Simulation summary

Compound  Case  Functional  Remark  Result
clean W(110) surface  reaction MoF6 → MoF5* + F* at a full inhibitor layer of butanethiol (bound by BuSH → C4H9S* + ½ H2; 6.1 per nm²), less one molecule per cell,, 1.48 nm² slab cell, gas phase at 10 Pa  transition-state theory on r2SCAN+rVV10  not checked against measurements; an unconfirmed saddle; the inhibitors move aside, over an unknown barrier; the product can fall back, so it assumes a further step that takes 1 s; the reference layer relaxed to a lower form; with estimated vibrations  log10(r_net / s⁻¹) per site at 250 °C, competing reactions neglected 4.2; log10(r_net / s⁻¹) per site at 400 °C, competing reactions neglected 4.0; log10(r_net / s⁻¹) per site at 550 °C, competing reactions neglected 3.5
disordered RuO2 layer on Ru(0001), with 3.8 OH per nm² (a model of ruthenium's native oxide)  reaction C4H9S* + H2 → BuSH + H* at a full inhibitor layer of butanethiol (bound by BuSH + OH* → C4H9S* + H2O; 3.8 per nm²), 1.57 nm² cell, gas at 10 Pa  transition-state theory on rev-vdW-DF2//r2SCAN+rVV10  r2SCAN+rVV10 missed its lab check on layers' densities and losses; a structure isn't fully relaxed; its electronic state is in doubt; one patch of a glass that a learned potential made  Arrhenius activation energy of the reaction from the adsorbed state at 250 °C 1.05 eV; log10(k/s⁻¹) from the adsorbed state at 250 °C 3.2; log10 of the reactive sticking probability at 250 °C -13.5